First-principles data

Task: estimate the PET-OMat-S+D3(BJ) (machine-learned potential) result for trigonal In3GaSe2S2 (P3m1).
Answer: mean atomic volume 27 Å3/atom

Task: estimate the DFT-PBE result for orthorhombic HfIn (Pnma).
Answer: density of electronic states g(E) within roughly 0.4 eV on either side of the Fermi level 0.626 states/eV per atom

Q: What does DFT-PBE give for tetragonal ordered Rb0.5K0.5Cl (P4/mmm) (1 + 1 superlattice)?
A: The Hill-averaged shear modulus G_H is 8.40 GPa, the aggregate Young's modulus Y (VRH) is 21.84 GPa, the Poisson's ratio (Voigt–Reuss–Hill average) is 0.300, the longitudinal sound velocity v_l (polycrystalline) is 3.289 km s⁻¹, the shear sound speed (polycrystalline) is 1.757 km s⁻¹ and the Debye temperature from elastic constants is 188.4 K.
In experiments on Rb0.5K0.5Cl (alloy, rock salt, Fm-3m), the shear modulus is 8.34 GPa (300 K, Hill average from single-crystal constants, resonance), the Poisson's ratio is 0.288 (300 K, Hill average from single-crystal constants, resonance), the longitudinal speed of sound is 3.393 km/s (300 K, Hill average from single-crystal constants, resonance), the transverse speed of sound is 1.851 km/s (300 K, Hill average from single-crystal constants, resonance) and the Debye temperature is 191 K (300 K, from elastic constants, Hill average from single-crystal constants, resonance).

Task: estimate the SevenNet-l3i5 (machine-learned potential) result for orthorhombic FeCoNi2B4 (Pmm2) (1 + 1 superlattice).
Answer: mean atomic volume 8 Å3/atom

Task: estimate the PET-OMAD-S (machine-learned potential) result for TaNb3As2P2 (Pmm2).
Answer: mean atomic volume 16 Å3/atom

Task: estimate the DFT-PBE result for trigonal HfTiTa2Nb2C6 (P3m1) (1 + 1 superlattice).
Answer: density of electronic states g(E) within roughly 0.4 eV on either side of the Fermi level 0.303 states/eV per atom

Task: estimate the DFT (r2SCAN) result for a two-dimensional structure of CoTe2 (two layers, turned 180°, Te over Co).
Answer: density of electronic states g(E) within roughly 0.2 eV on either side of the Fermi level 0.514 states/eV per atom

Q: What does SevenNet-0 (machine-learned potential) give for tetragonal ordered Ba0.5Sr0.5O2 (P4/mmm) (1 + 1 superlattice)?
A: The mean atomic volume is 16 Å3/atom.

Q: What does DFT-PBEsol give for GaAlAs2 (Cm)?
A: The CBM effective mass is 0.07 m_e.

Q: What does DFT-PBEsol give for a sheet of MoTe2 (two layers, parallel, Te over Mo) (remark: doubtful)?
A: The E_vac − E_VBM is 4.9 eV.

Task: estimate the r2SCAN+D3(BJ) result for a two-dimensional structure of BiSbSTe2 (remark: doubtful).
Answer: conduction band minimum below the vacuum level 4.9 eV

Task: estimate the PBE+D3(BJ) result for a two-dimensional structure of BiSbTe3 (two layers, parallel, Te over Te).
Answer: interlayer binding energy E_b of the two sheets 0.237 J m-2

Q: What does r2SCAN+rVV10 give for a two-dimensional structure of WS2 (two layers, parallel, S over S)?
A: The interlayer binding energy E_b of the two sheets is 0.213 J m-2.

Task: estimate the MACE-MPA-0 (machine-learned potential) result for orthorhombic AlInGaSb3 (Pmn21) (2 + 2 superlattice).
Answer: mean atomic volume 32 Å3/atom

Task: estimate the MACE-MPA-0 (machine-learned potential) result for Nb2CN (P4/nmm).
Answer: mean atomic volume 11 Å3/atom

Q: What does GFN1-xTB (tight binding) give for monoclinic TaNbMo2S8 (Pm) (1 + 1 superlattice)?
A: The mean atomic volume is 17 Å3/atom.